Computed values

We ran r²SCAN on Al1 Co2 Ni1 Pt1 Si1 [I2₁2₁2₁] (-1.5% biaxial strain in the (100) plane, other dimensions held) and found that its average nearest-neighbor distance is 2.291 Å, its shortest Al–neighbor distance in the first coordination shell is 2.313 Å and its longest Al bond length in the first coordination shell is 2.418 Å.
We ran PET-OMat-S (machine-learned potential) on SrAg2Se2 [I4/mmm] and found that its elastic modulus C44 is 7.62 GPa, its Poisson's ratio νH in the Hill approximation is 0.357, its aggregate compressional wave velocity VP is 3.338 km/s, its transverse elastic wave velocity in the polycrystal is 1.574 km/s and its ΘD (elastic) is 182.7 K.